Simulation summary

Within G0W0 from r²SCAN, Al2Rh3Zn (P4/mmm) is found to have a hot-electron lifetime at 2 eV (G0W0) of 9.9 fs, a λ_IMFP of electrons at an energy of 2 eV (G0W0) of 8.6 nm, a λ_IMFP of electrons at an energy of 5 eV (G0W0) of 2.1 nm, a τh at 2 eV (G₀W₀) of 10.2 fs and an inelastic scattering length of holes at 2 eV in the G0W0 approximation of 3.09 nm.
Within G0W0 from r²SCAN, MgNi2Sn (Fm-3m) is found to have a hot-electron lifetime at 2 eV (G0W0) of 9.1 fs, a λ_IMFP of electrons at an energy of 2 eV (G0W0) of 6.9 nm, a λ_IMFP of electrons at an energy of 5 eV (G0W0) of 3.2 nm, a τh at 2 eV (G₀W₀) of 2.7 fs and an inelastic scattering length of holes at 2 eV in the G0W0 approximation of 0.323 nm.
Hf3Te (I-4) was studied in G0W0 from r²SCAN, where its hot-electron lifetime at 2 eV (G0W0) equals 6.2 fs, its λ_IMFP of electrons at an energy of 2 eV (G0W0) equals 1.0 nm, its λ_IMFP of electrons at an energy of 5 eV (G0W0) equals 0.2 nm, its τh at 2 eV (G₀W₀) equals 3.4 fs and its inelastic scattering length of holes at 2 eV in the G0W0 approximation equals 0.5 nm.
AlCNb2 MAX phase (P63/mmc) was studied in G0W0 from r²SCAN, where its hot-electron lifetime at 2 eV (G0W0) equals 8.3 fs, its λ_IMFP of electrons at an energy of 2 eV (G0W0) equals 3.12 nm, its λ_IMFP of electrons at an energy of 5 eV (G0W0) equals 0.8 nm, its τh at 2 eV (G₀W₀) equals 9.0 fs and its inelastic scattering length of holes at 2 eV in the G0W0 approximation equals 2.7 nm.
AlBaGe (P-6m2) was studied in G0W0 from r²SCAN, where its hot-electron lifetime at 2 eV (G0W0) equals 4.2 fs, its λ_IMFP of electrons at an energy of 2 eV (G0W0) equals 3.02 nm, its λ_IMFP of electrons at an energy of 5 eV (G0W0) equals 1.1 nm, its τh at 2 eV (G₀W₀) equals 4.9 fs and its inelastic scattering length of holes at 2 eV in the G0W0 approximation equals 1.7 nm.
AlLi2Pd (F-43m) was studied in G0W0 from r²SCAN, where its hot-electron lifetime at 2 eV (G0W0) equals 5.2 fs, its λ_IMFP of electrons at an energy of 2 eV (G0W0) equals 5.7 nm, its λ_IMFP of electrons at an energy of 5 eV (G0W0) equals 1.4 nm, its τh at 2 eV (G₀W₀) equals 6.1 fs and its inelastic scattering length of holes at 2 eV in the G0W0 approximation equals 3.6 nm.
Within G0W0 from r²SCAN, AlGe3Y2 (Pnma) is found to have a hot-electron lifetime at 2 eV (G0W0) of 9.0 fs, a λ_IMFP of electrons at an energy of 2 eV (G0W0) of 2.7 nm, a λ_IMFP of electrons at an energy of 5 eV (G0W0) of 0.57 nm, a τh at 2 eV (G₀W₀) of 9.2 fs and an inelastic scattering length of holes at 2 eV in the G0W0 approximation of 3.1 nm.
Within G0W0 from r²SCAN, KSe4Ta2 (Pm) (start: r²SCAN) is found to have a hot-electron lifetime at 2 eV (G0W0) of 2.9 fs, a λ_IMFP of electrons at an energy of 2 eV (G0W0) of 1.3 nm, a τh at 2 eV (G₀W₀) of 3.7 fs, an inelastic scattering length of holes at 2 eV in the G0W0 approximation of 1.12 nm and a λ_IMFP of electrons at an energy of 5 eV (G0W0) of 0.6 nm.